{"compound": "InGa₂N₂As", "space_group": "P3m1", "system": "neutral V_N (next to 4 Ga), 48-atom simulation cell", "method": "DFT-LDA", "remark": "doubtful", "total spin moment per cell [μ_B]": 0.000, "highest spin moment of any atom [μ_B]": 0.000}
{"compound": "NaBaBO₃", "space_group": "C2/m", "system": "H_O (site 1 of 2), substitution level 1/24", "method": "RS-DDH", "total spin moment per cell [μ_B]": 1, "highest spin moment of any atom [μ_B]": 0.142}
{"compound": "MgAl₂O₄", "space_group": "Cmcm", "system": "Ni_Al, substitution level 1/20", "method": "GGA-PBEsol", "total spin moment per cell [μ_B]": 1, "highest spin moment of any atom [μ_B]": 0.741}
{"compound": "MnWO₄", "space_group": "Cmcm", "system": "neutral V_W, 36-atom simulation cell", "method": "optPBE-vdW", "remark": "not the ground state; doubtful", "total spin moment per cell [μ_B]": 26, "highest spin moment of any atom [μ_B]": 4.422}